Calculated properties

Crystal	Symmetry	System	Theory	Remark	Result
gaseous Fe(CO)4(NMe3)	-	name: tetracarbonyl(trimethylamine)iron	G0W0@ωB97X-D3(BJ)//ωB97X-D3(BJ)	not checked against measurements	binding energy of occupied level 13 (counted from the highest, with levels of like energy grouped) 17.4 eV; binding energy of occupied level 14 (counted from the highest, with levels of like energy grouped) 18.3 eV; binding energy of occupied level 15 (counted from the highest, with levels of like energy grouped) 19.1 eV; binding energy of occupied level 16 (counted from the highest, with levels of like energy grouped) 20.8 eV; binding energy of occupied level 17 (counted from the highest, with levels of like energy grouped) 23.8 eV; binding energy of occupied level 18 (counted from the highest, with levels of like energy grouped) 29.7 eV
reaction Al(hfac)I2* → Al(hfac)I* + I* on Al/Cu-terminated η2-CuAl(001) (axes b < c < a)	-	hfac: hexafluoroacetylacetonate	RPBE//rev-vdW-DF2	-	activation barrier from the adsorbed reactant 0.01 eV; energy of the transition state relative to the gas-phase reactant -0.78 eV
SiO2(101) (α-cristobalite, 4.9 single silanols/nm²)	-	band of the umbrella of CH3 bonded to N (one mode per cell) at the reacting site before the step O-Hf(NEtMe)(OH)2* + H2O → O-Hf(OH)3* + HNEtMe (earlier: Hf(NEtMe)4 binds at O-H and loses NEtMe as HNEtMe, then H2O replaces the grafted group's NEtMe with OH, releasing HNEtMe (twice)), in-plane cell area of 1.6 nm²	r2SCAN+rVV10	such values missed their lab check in r2SCAN+rVV10	harmonic wavenumber 1444 cm-1
complexation reaction [RhCl3(H2O)3] + Cl⁻ ⇌ [RhCl4(H2O)2]⁻ + H2O in aqueous solution	-	-	LC-ωPBE-D3(BJ)/SMD//B3LYP-D4 with no outer waters	the same calculation in ωB97M-V/SMD missed its lab check; the method's mean absolute error on like measurements is 10.4 log units	log10 of the binding constant at 25 °C 7.7
bare Co(0001) surface	-	surface Co atom (bonded to 9 Co, and to N and C of the adsorbate; 0.2 Å above the adsorbate-free surface's top heavy atom) beside the adsorbed product of the step NMe2* → MeN=CH2* + H* (earlier: NMe2 is adsorbed alone), surface concentration Γ = 1.19 nm⁻²	PBEsol ΔSCF on r2SCAN+rVV10 geometries	its lab check passed, but had no case like this; its calibration, in a metal, may not carry over; the product may have lower forms; about the mean of a spin-split line	core-level Co 2p3/2 binding energy (from the Fermi level, calibrated to one measured line) 778.39 eV
Ru	P6_3/mmc	randomly distributed substitutional Sb on Ru sites, N_defects/N_sites = 12.0/100	DFT-PBEsol	-	typical distance from Sb to the nearest Sb 2.95 Å; typical distance from Sb to the nearest Ru 2.63 Å; typical distance from Ru to the nearest Ru 2.59 Å
MoBr3–Br bond-breaking step MoBr4* → MoBr3* + Br* on Si-terminated t-MoSi2(112) with 6.5 CH3 nm⁻² preadsorbed	-	in-plane cell area 1.24 nm²	harmonic transition-state theory on rev-vdW-DF2	this method missed its lab check on clean surfaces' barriers; the layer has a lower arrangement that the search missed; the surface itself rearranges; the layer rearranges into a higher form than its reference, and a lower one may exist; may include a further rebuilding of the surface; may be too fast, as any rise to the separated fragments isn't counted	log10 of the reaction probability per collision from the gas (300 °C, if the layer doesn't block it) -12.8
ZB InP	-	beryllium substituting for indium complexed with tin substituting for indium, Cs geometry, charge q = 0	HSE06 at r2SCAN's lattice	-	mean distance from Be to 4 P neighbours (for the defect's Be, 64-site cell, one k-point) 2.278 Å